First-principles data

Q: What does r2SCAN + Landauer transport give for the (314̄3) twinning boundary in the WC-type phase of TaN (remark: this method missed its lab check on pure metals' clean boundaries; a lower structure may exist; sensitive to the cell, as the crystal has few channels)?
A: The specific resistance is 82.9 fΩ m², the mean electron reflection probability is 72.3 % and the Landauer conductance per area is 0.008724 ×10¹⁵ S/m².

Q: What does rev-vdW-DF2//r2SCAN+rVV10 give for the reaction (O)2GaMe* + H2O → (O)2Ga(OH)* + CH4 (co-reactant's ligand exchange; following O-H* + GaMe3 → O-GaMe2* + CH4 and then O-H* + O-GaMe2* → (O)2GaMe* + CH4; the grafted Ga is bonded to two O of the surface) on non-crystalline SiO₂ bearing 4.1 surface OH groups per nm² (slab area 1.45 nm² per cell) (remark: not checked against measurements; one patch of a glass that a learned potential made)?
A: The adsorption energy before reaction (negative if bound) is -0.99 eV, the reaction energy (from the separated reactants to the separated products) is -0.54 eV, the reaction energy (from the separated reactants to the adsorbed products, before desorption) is -0.67 eV and the desorption energy of the gaseous product is 0.13 eV.